First-principles data

formula & space group & case & theory & remark & surface energy per unit area [J/m^2] \\
\hline
Ta2WC3 & I4/mmm & (110) surface, 8.8 Å film & PET-OMAD-S (machine-learned potential) & - & 1.45 \\
monoclinic Cu5Co2 & C2/m & (100) surface, 8.2 Å slab & PET-OMat-S (machine-learned potential) & - & 1.82 \\
trigonal Mo2WTaC4 & P3m1 & (11-20) surface, 5.8 Å slab & vdW-DF3-opt2 & doubtful: it includes the strain energy of another functional's geometry & 3.67 \\
Ca2CdO3 & Immm & (001) surface, 20.0 Å film & r2SCAN & - & 1.63 \\
hexagonal Hf6Sb2As & P-62m & (10-10) surface, 6.5 Å slab & HSE06 & doubtful: it includes the strain energy of another functional's geometry & 1.44 \\
trigonal Rh3Y2Mg & P-3m1 & (10-10) surface, 12.1 Å slab & PBEsol & - & 1.68 \\
tetragonal NiPdPtFe & I-4m2 & (100) surface, 5.7 Å slab & BEEF-vdW & doubtful: it includes the strain energy of another functional's geometry & 1.87 \\
LaCu2GaSn & P4/nmm & (100) surface, 10.9 Å film & SevenNet-0 (machine-learned potential) & doubtful: the cells may differ in a second way, such as a distortion that only some of them made, so their differences needn't come from the stated change & 0.86 \\
orthorhombic ordered In0.5Al0.5P0.5As0.5 & Pmn2_1 & (100) surface, 4.1 Å slab & PBEsol & - & 0.61 \\
orthorhombic Rh6Zr5Sc & Cmmm & (010) surface, 13.8 Å slab & PBEsol & - & 1.63 \\
orthorhombic NiTi3 & Cmcm & (001) surface, 4.1 Å slab & HSE06 & doubtful: it includes the strain energy of another functional's geometry & 2.00 \\
trigonal Sn6PdBa2 & P-3m1 & (10-10) surface, 11.9 Å slab & PET-OMAD-S (machine-learned potential) & - & 0.36 \\